Simulation summary

Task: estimate the DFT-r2SCAN result for orthorhombic Cu₃Sn (No. 59) (D0a, axes ordered b < c < a, [001] tension with all other stress components relaxed to zero).
Answer: true tensile stress at 15% strain 7.02 GPa, true tensile stress at 16.2% strain 7.19 GPa and true tensile stress at 17.5% strain 7.05 GPa

Q: What does HSE06 on r²SCAN geometries give for an O atom (bonded to 2 In and 2 Ga; 2.94 Å from the defect) at interstitial H (charge -1; as a hydroxyl; nearest metals Ga at 2.4 Å, In at 2.7 Å, Ga at 2.8 Å, Ga at 3.0 Å and Ga at 3.0 Å) in amorphous mixed oxide of indium, gallium and zinc in the atomic proportions 3:2:1 (remark: such values missed their lab check; a learned potential made the glass; metals trap two of the electrons, and in HSE06 such forms are almost never as stable as charge +1)?
A: The C_Q(¹⁷O) is -3.71 MHz.

Task: estimate the rev-vdW-DF2 result for the CH₂C(C)CH adsorbate on the Al/Ru-terminated RuAl(110) facet.
Answer: q_ads (Bader) -1.46 e, ΔΦ_ads at an area of 1.01 nm² per adsorbate -0.30 eV and highest unscaled harmonic adsorbate frequency ω_max 3090 cm⁻¹

Q: What does RPBE on r²SCAN+rVV10 geometries give for a shorted capacitor of tetragonal (P4mm) PbTiO3 (001) between Co-ended CoAl(001) electrodes (16 cation planes thick, ending in TiO2 below and PbO above, CsCl-type CoAl strained to fit the film, abrupt single-domain model, at the top electrode) (remark: the same calculation in r2SCAN+rVV10 missed its lab check; carriers spilled into the film in r2SCAN+rVV10, so barriers and fields reflect a pinned band edge, not the interface; sensitive to spin; includes any change in the interface's bonding)?
A: The ΔΦB for electrons (P away from electrode − P toward electrode) is 0.75 eV.

Q: What does rev-vdW-DF2 give for the band of the Si-O stretch of OH bonded to Si (mixed with the bend of OH bonded to Si; the lower in wavenumber of 2 such; one mode per cell) at the reacting site after the step O-MoCl4* + BEt3 → O-MoEtCl3* + BEt2Cl (earlier: MoCl5 binds at O-H and loses Cl as HCl) on α-cristobalite SiO2(101) with 4.9 single silanols per nm² (1.6 nm² cell) (remark: not checked against measurements; the product may have lower forms)?
A: The integrated IR absorption intensity per cell, polarised along the surface normal is 0.8 km/mol.

Q: What does HSE06 ΔSCF on r²SCAN+rVV10 geometries give for a C atom (in C8H25N4Sn; bonded to 3 H and N; 1.7 Å above the adsorbate-free surface's top heavy atom; one of 6 alike) of reacted Sn(NMe2)4 (turned into C8H25N4Sn (with H from the slab, on Hf and N)) on aminated m-HfO₂(001) surface with bridging NH₂ and bridging OH coverages of 3.8 and 3.8 nm⁻², respectively (adsorbed at a surface density of 0.95 × 10¹⁴ per cm²) (remark: not checked against measurements; the surface is metastable, as it has a lower form; other products may be lower)?
A: The C 1s CLS w.r.t. C coordinated to 3 H and 1 N in a free Sn(NMe2)4 molecule is -1.32 eV.

Q: What does HSE06 on r²SCAN geometries give for an In atom (bonded to 6 O at 2.11 to 2.44 Å) in amorphous In-Zn oxide (In:Zn = 5:1) (defect-free, quenched sample 7) (remark: such values missed their lab check, which had only other elements; a learned potential made the glass)?
A: The C_Q(¹¹⁵In) is -184 MHz.

Task: estimate the LAK with a full core hole on r²SCAN geometries result for an O atom (of a hydroxyl; neighbours Ga at 1.86 Å (which has 4 O), Ga at 1.93 Å (4 O); H at 0.997 Å; 1.0 Å from the defect) at interstitial H (charge +1; as a hydroxyl; nearest metals Ga at 2.4 Å, Ga at 2.5 Å, Zn at 2.9 Å, Zn at 3.1 Å and Ga at 3.2 Å) in low-density amorphous structure of InGaZnO₄ at 5.24 grams per cubic centimetre (spectral broadening 1 eV, measured ZnO peak used as the energy calibration standard) (remark: such values missed their lab check; a learned potential made the glass).
Answer: oxygen K-edge XAS onset (0.25 Mb cross-section threshold) 534.21 eV, spectral centroid Ec of the oxygen K-edge absorption in the range 528 to 548 eV 539.74 eV, energy of the 1st of 2 peaks in the oxygen K-edge X-ray absorption spectrum 539.5 eV and O K-edge NEXAFS peak energy (2nd peak out of 2) 544.6 eV

Q: What does ωB97M-V/SMD//B3LYP-D4 with 12 explicit outer waters give for the aqueous equilibrium [TeO(OH)2(H2O)2] + H4SiO4 ⇌ [Te(H3SiO4)(OH)3(H2O)] + H2O (ligand, in any protonation state: silicate) (remark: not checked against measurements, and ωB97M-V/SMD's mean absolute error on binding constants is 2.5 log units)?
A: The log K value for the reaction at 25 °C is -0.9 and the standard Gibbs free energy of reaction at 25 °C is 4.9 kJ mol⁻¹.

Task: estimate the DFT-r2SCAN result for In migration by the interstitial mechanism in IrSi (Pnma) (axes b < a < c).
Answer: QTAIM (Bader) net atomic charge of In at the saddle point 0.81 e, local magnetic moment on In in the transition state 0 μB, saddle-point relaxation volume 23.4 Å3, d_min(In-Ir) at the TS 2.51 Å and d_min(In-Si) at the TS 2.56 Å

Q: What does binary-encounter-Bethe (BEB) theory on G0W0 levels//ωB97X-D3(BJ) give for gaseous BMe2Ph (name: dimethyl(phenyl)borane) (remark: not checked against measurements)?
A: The total cross section for ionization by electron impact at 10 eV is 0.256 Å², the total cross section for ionization by electron impact at 12 eV is 1.14 Å², the total cross section for ionization by electron impact at 15 eV is 3.49 Å², the total cross section for ionization by electron impact at 20 eV is 8.62 Å², the total cross section for ionization by electron impact at 30 eV is 16.0 Å² and the total cross section for ionization by electron impact at 50 eV is 21.7 Å².

Q: What does r²SCAN+rVV10//rev-vdW-DF2 give for CH₃I on the Al/Cu-terminated η2-CuAl(001) surface, with a the longest and b the shortest cell axis (remark: the same calculation in rev-vdW-DF2 missed its lab check)?
A: The chemisorption or physisorption energy (negative if bound) is -0.62 eV and the reaction energy to form it from the gases CH₄, HI and H₂ is 0.11 eV.

Task: estimate the r²SCAN on r²SCAN+rVV10 geometries result for an O atom (bonded to C; one of 3 alike) of intact adsorbed Cr(CO)6 on bare Mo(110) (coverage 0.89 per nm²) (remark: a charge-transfer final state, so the main line may lie higher).
Answer: Bader charge on core-ionised O, counting the hole's positive charge -0.72 e and Bader electron gain ΔN of the adsorbate in response to core ionization (overestimates the transferred charge) 0.86

Q: What does r²SCAN+rVV10 give for an isolated slab with 5 metal-atom layers built from bulk ferroelectric Pca21 Hf₀.₅Zr₀.₅O₂ in the (111) orientation (spontaneous polarization along c, Hf/Zr/Hf/Zr plane sequence, 2 OH⁻/45 Å² added to the + face, 2 H⁺/45 Å² to the − face) (remark: not checked against measurements; sensitive to the arrangement of H; the k-mesh can miss a band edge)?
A: The electron affinity χ of the positively poled surface is 1.41 eV.

Q: What does RPBE//rev-vdW-DF2 give for the reaction Ni(Me-amd)2* → Ni(CH3NC(CH3)NCH2)(Me-amd)* + H* on Ni(111) (Me-amd: N,N'-dimethylacetamidinate) (remark: this method puts whole depositions too far uphill)?
A: The reaction energy for separately adsorbed reactants and products is -0.05 eV.

Q: What does HSE06 on r²SCAN geometries give for an In atom (bonded to 4 O; to 5 O without the defect; 3.54 Å from the defect) at an O vacancy holding two H (charge +2; as one H on metal and a hydroxyl; the missing O was bonded to 1 In, 1 Ga and 1 Zn; nearest metals Ga at 1.7 Å, In at 2.3 Å, Zn at 2.4 Å, In at 3.3 Å and Zn at 3.4 Å) in amorphous mixed oxide of indium, gallium and zinc in the atomic proportions 2:1:2 (remark: such values missed their lab check, which had only other elements; a learned potential made the glass)?
A: The C_Q(¹¹⁵In) is 291 MHz.